First-principles data

When CH3C(C)C(C)(CH3)O on Ru(0001) is calculated with rev-vdW-DF2 (remark: this method missed its lab check), the formation energy referenced to gas-phase CH4, H2O and H2 is 5.09 eV.
When a parallel bilayer of InSe with its upper layer shifted 5/12 of the cell's long diagonal from AbbA AbbA stacking (sites lettered from the bottom, anions in capitals, AbbA BccB is at 1/3) is calculated with r2SCAN+rVV10 (remark: not checked against measurements), the total energy minus that of the AbbA BccB stacking sequence is 10.70 meV per unit cell, the spacing of the atomic planes bounding the van der Waals gap is 3.200 Å and the dipole potential step (upper vacuum relative to lower vacuum) is -0.1 mV.
When the dissociation of adsorbed Al(CH3)Br into adsorbed Al(CH3) and Br on Mo(110) is calculated with rev-vdW-DF2 (remark: this method puts whole depositions too far uphill; a bond is so stretched that an adsorbate may be little more than its pieces), the ΔEr (each adsorbed species calculated separately) is -0.31 eV.
When an isolated pair of neutral Mg and Ar atoms (lowest electronic state found, spin-unrestricted) is calculated with scalar-relativistic r2SCAN, the number of spin-up minus spin-down electrons with the atoms 3 Å apart is 0.00, the number of spin-up minus spin-down electrons with the atoms 3.25 Å apart is 0.00, the number of spin-up minus spin-down electrons with the atoms 3.5 Å apart is 0.00 and the number of spin-up minus spin-down electrons with the atoms 3.75 Å apart is 0.00.
When a Si atom (bonded to 3 Si at 2.43 to 2.50 Å; 2.5 Å from the defect's centre; 2.0 Å into the Si from the interface) at a Si vacancy with added 2 H (charge -1; spin moment 1 μB; 4.3 Å into the Si from the interface) in a stack of Si3N4 on Si(001) is calculated with HSE06 ΔSCF (remark: atoms' shifts narrowly missed their lab check; one small model of the interface; the mean of any spin-split line; includes a move of the unpaired electrons, which photoemission may not show; the frozen core made Si's shifts 12% too large in test molecules), the defect-induced shift in the Si 2p binding energy of the same atom is -1.16 eV.
We ran PBEsol ΔSCF on HSE06+D3(BJ) geometries on an O atom (bonded to 4 Hf at 2.09 to 2.71 Å; 2.7 Å from the defect's centre; 3.4 Å into the amorphous HfO2 from the interface) at an O dangling bond (backed by one Hf) (charge -1; 2.0 Å into the amorphous HfO2 from the interface) in a stack of amorphous HfO2 on single-layer MoS2 (remark: atoms' shifts narrowly missed their lab check; one small model of the interface) and found that its defect-induced shift in the O 1s binding energy of the same atom is -0.22 eV, its initial-state contribution to the O 1s core-level shift relative to the same atom without the defect is -0.20 eV and its final-state contribution to the O 1s core-level shift relative to the same atom without the defect is -0.02 eV.
We ran r2SCAN meta-GGA on HfO2 in the polar orthorhombic Pca2_1 phase (film orientation (101), biaxial strain ε = 0%) (remark: not checked against measurements) and found that its cell parameter a is 5.246 Å, its cell length b is 5.030 Å and its cell parameter c is 5.059 Å.
When an inhibitor layer of benzoic acid (bound by PhCOOH + OH* → C7H5O2* + H2O) on non-crystalline Al2O3 with 7.2 surface OH groups per square nanometer (A = 1.11 nm² per cell) is calculated with r2SCAN+rVV10 (remark: this method missed its lab check on layers' densities and losses; one patch of a glass that a learned potential made; the slab has a lower form), the saturated surface coverage, with filling stopped when sites run out or the energy gain per further molecule is more than 1.0 eV below that of the first is 4.5 molecules per nm².
We ran r2SCAN with semicore states on an In atom (bonded to 6 O at 2.17 to 2.45 Å) in a-InGaZnO4 (cooling rate 3 K/ps) (non-defective cell, melt-quench realization 8) (remark: such values missed their lab check, which had only other elements; a learned potential made the glass) and found that its ¹¹⁵In nuclear quadrupole coupling constant (C_Q) is -159 MHz.
We ran r2SCAN meta-GGA on an O atom (bonded to 1 Ga and 3 Zn; 3.28 Å from the defect) at an O vacancy (charge 0; the missing O was bonded to 1 In and 3 Zn; nearest metals Zn at 1.5 Å, Zn at 1.7 Å, Zn at 1.8 Å, In at 2.3 Å and Zn at 3.3 Å) in a-InGaZnO (In:Ga:Zn = 1:1:4) (remark: such values missed their lab check; a learned potential made the glass) and found that its electric quadrupole coupling constant C_Q of the O-17 nucleus is -2.92 MHz and its EFG asymmetry parameter η is 0.84.
We ran transition-state theory on optB88-vdW//r2SCAN+rVV10 on the reaction MeSH → CH3S* + H* (by C-H scission; MeSH = methanethiol) on Cu (111), bare (at a gas pressure of 10 Pa, in a 0.88 nm² simulation cell) (remark: r2SCAN+rVV10 missed its lab check on sticking probabilities; assumes that the H is carried off; with estimated vibrations) and found that its log10 of the site-normalised net rate (s⁻¹) at 150 °C, parallel reactions not considered is -8.7, its log10 of the site-normalised net rate (s⁻¹) at 250 °C, parallel reactions not considered is -6.8, its log10 of the site-normalised net rate (s⁻¹) at 350 °C, parallel reactions not considered is -5.4 and its log10 of the site-normalised net rate (s⁻¹) at 450 °C, parallel reactions not considered is -4.4.
When a vacancy of In next to interstitial H in bixbyite In2O3 [Ia-3] (charge -2, on the In site with 6 O at 2.13 to 2.23 Å, atom: O with 3 In at 2.05 to 2.12 Å, 2.4 Å from the defect) is calculated with r2SCAN meta-GGA, the O Bader charge q (ground state) is -1.26 e and the change in O Bader charge relative to the perfect crystal is 0.03 e.
When the gas-phase reaction YCp2(OH) → YCp2 + OH is calculated with r2SCAN-D4//PBE0-D3(BJ) (remark: not checked against measurements), the bond dissociation enthalpy at 298 K is 517.2 kJ/mol.
When dissociative ionization of gas-phase AlF2Cl by electron impact to give AlFCl⁺ + F + 2e⁻ is calculated with ωB97M-V//ωB97X-D3(BJ) (remark: not checked against measurements), the thermochemical threshold at 0 K is 14.74 eV.
We ran r2SCAN+rVV10 on the ligand transfer F* + Hacac → acac* + HF, which hands acac to a top Zr atom (originally bonded to 5 F and 3 O) on fluorinated monoclinic ZrO2(-111), with 18.0 F per nm² (1.33 nm² cell) (remark: other bonds change too; the starting site has a lower form; the surface is metastable, as it has a lower form) and found that its zero-point energy correction to the reaction energy, from separated reactants to separated products is -0.04 eV.
When Ge at the Sb position in zincblende aluminium antimonide is calculated with DD-RSH-CAM (remark: this method missed its lab check), the upper limit of the stable charge-state range is 0.00 e and the lowest stable defect charge state is -1 e.
We ran HSE06 ΔSCF on r2SCAN+rVV10 geometries on a C atom (in CH3AlCl; bonded to 3 H and Al) of reacted AlMe2Cl (split into CH3AlCl (on O) and CH3 (on Si)) on dried amorphous SiO2, with strained, exposed Si and 1.4 free OH per nm² (coverage 0.69 per nm²) (remark: its lab check passed, but had no case like this; one small patch, and a learned potential made the glass; the surface is metastable, as it has a lower form; other products may be lower) and found that its C 1s XPS binding energy referred to the vacuum level of the surface before adsorption and calibrated to a single measured peak is 290.09 eV.
We ran r2SCAN meta-GGA on a free-standing 3.07 nm thick (111) film of CoSi2 [Fm-3m] (30 atomic layers, both faces Si-terminated and cut 0.77 Å above the next Co layer, with 8.2 H atoms/nm² adsorbed in an ordered layer on the top face) and found that its separation of atomic planes 1 and 2 from the top after relaxation is 0.458 Å, its separation of atomic planes 2 and 3 from the top after relaxation is 0.902 Å and its separation of atomic planes 3 and 4 from the top after relaxation is 1.502 Å.
When the aqueous oxidation of the Si-C bond of SiF3-CH3 (a cluster model of a low-k organosilicate) by H2O2 with F⁻ (3 further explicit waters, etchant at 1 mol/L, its parts already together, multistep oxidation) is calculated with LC-ωPBE-D3(BJ)/SMD//B3LYP-D4 (remark: this method missed its lab check), the free energy of the pre-reaction complex with respect to the isolated reactants at 25 °C is 28.5 kJ/mol, the Gibbs free energy of the first transition state (Si-O bond formation and H transfer) relative to the separated reactants at 25 °C is 38.3 kJ/mol, the Gibbs free energy change for forming the intermediate adduct from the separated reactants at 25 °C is 26.9 kJ/mol, the Gibbs energy of the second transition state relative to the separated reactants (Si-O forms, C-O forms, Si-C breaks, O-O breaks and H transfer, 25 °C) is 154.4 kJ/mol and the ΔG of the product complex vs. separated reactants (25 °C) is -348.7 kJ/mol.
We ran transition-state theory on ωB97M(2)//PBE0-D3(BJ) on the gas-phase reaction InH2(OEt) → InH3 + MeCHO (remark: not checked against measurements) and found that its log10[k∞(200 °C)/s⁻¹] is 0.5, its log10[k∞(300 °C)/s⁻¹] is 2.7 and its log10[k∞(400 °C)/s⁻¹] is 4.3.
When O interstitial migration in rhodium aluminide [Pm-3m] (highest-energy TS for 3D migration, O coordination: 3 Al + 2 Rh) is calculated with r2SCAN meta-GGA, the ħω of O (softer of two modes perpendicular to the path, fixed host) is 57 meV and the vibrational quantum of O for the higher of two modes orthogonal to the reaction coordinate (rigid host) is 84 meV.
We ran HSE06 hybrid DFT on an N vacancy near the interface of Si3N4 on the polar faces of Al0.25Ga0.75N (1.2 Å into the amorphous Si3N4 from interface 1, the metal face, (0001), of Al0.25Ga0.75N against Si3N4, at a site bonded to 1 Ga + 2 Si) (remark: one site in one model; this method missed its lab check; includes rebonding) and found that its offset ΔQ of the potential energy minima in the configuration coordinate diagram, +3/+1 is 9.1 amu^½ Å.
We ran DFT (PBEsol) on Cl-doped Σ9 (221)[1-10] symmetric tilt grain boundary of fcc Ir (areal solute density 1/0.89 nm⁻²) (remark: only its sign in r2SCAN was checked against measurements) and found that its ΔW_sep per solute atom (Rice-Wang), as-cleaved solute site, negative for embrittlement is -3.54 eV.
We ran ωB97M-V//ωB97X-D3(BJ) on the formation of CuH2Cl from CuCl and H2 by gas-phase oxidative addition (remark: this method missed its lab check on activation energies) and found that its activation enthalpy ΔH‡ at 298 K for the triplet pathway from isolated reactants is 334.2 kJ/mol.
We ran LAK on r2SCAN geometries on an In atom (bonded to 5 O; 3.81 Å from the defect) at interstitial H (charge -1; as H on metal; nearest metals In at 1.7 Å, Ga at 1.9 Å, Zn at 2.9 Å, Ga at 3.0 Å and Ga at 3.2 Å) in a-InGaZnO (In:Ga:Zn = 3:1:2) (remark: such values missed their lab check, which had only other elements; a learned potential made the glass; usually not the lowest form at this charge) and found that its ¹¹⁵In nuclear quadrupole coupling constant (C_Q) is -134 MHz.
We ran ωB97M-V//ωB97X-D3(BJ) on the gas-phase dissociation C6H5Cl⁺ → C6H4Cl (SMILES Clc1[c]cccc1) + H⁺ (parent molecule: chlorobenzene) (remark: not checked against measurements) and found that its dissociation energy at 0 K is 9.46 eV.
When the aqueous conversion of [MoO2(C6H4NO2)(OH)(H2O)] (distorted octahedral, singlet, ligand bound by 1 carboxyl O and 1 ring N) to [MoO2(C6H4NO2)(OH)] (trigonal bipyramidal, singlet, ligand bound by 1 carboxyl O and 1 ring N) (balanced by liquid water; ligand, in any protonation state: picolinate) is calculated with LC-ωPBE-D3(BJ)/SMD//B3LYP-D4 with no outer waters (remark: not checked against measurements), the standard Gibbs energy difference (products − reactants) at 25 °C is 9.3 kJ/mol.
When Au migration by the interstitial mechanism in WN [Pm-3m] is calculated with r2SCAN meta-GGA, the gold Bader net charge in the minimum-energy state is -0.29 e, the local magnetic moment on Au in the most stable configuration is 0.0 μ_B, the defect relaxation volume in the ground state is 15.1 Å³, the d_min(Au-N) in the lowest-energy configuration is 2.05 Å and the d_min(Au-W) in the lowest-energy configuration is 2.53 Å.
We ran HSE06 hybrid DFT on the Li interstitial in zincblende carborundum (in the q = +1 charge state) and found that its Li self-force constant (same in all directions) is 14.7 eV/Å².
When the reaction La-O + H2O → La-OH + H-O of one molecule with one La-O bond in amorphous La2Si2O7 network (at one 2.75 Å bond chosen for a low-lying TS, where the attacked La has 8 O neighbors and the leaving O has 1 Si and 2 La, at 92° and 98° to the bond) is calculated with r2SCAN+rVV10 (remark: not checked against measurements; a learned potential made the glass; other bonds change too; the search is unsure in glasses with a metal), the encounter complex energy relative to the infinitely separated molecule and glass is -0.93 eV.
When gaseous GaI (name: gallium monoiodide) is calculated with CCSD(T)//ωB97X-D3(BJ) (remark: not checked against measurements; probably a little low, as the bonds to iodine come out too short), the electron affinity (vertical) is 0.33 eV and the VDE of the anion is 0.56 eV.
When an intermediate of the gas-phase ligand exchange RuCp2 + AlH3 → RuHCp + AlH2Cp (S = 0, new bonds formed and old bonds not yet broken) is calculated with PW6B95-D3(BJ)//ωB97X-D3(BJ) (remark: not checked against measurements), the relative enthalpy ΔH at 298 K (isolated reactants taken as zero) is -23.9 kJ/mol.